DFT results

- InGaHf<sub>2</sub>Se<sub>6</sub> [P3m1, trigonal]: r2SCAN+rVV10 compression modulus 33 GPa
- Sc3Ir [Pnma]: r2SCAN formation energy per atom -0.7 eV per atom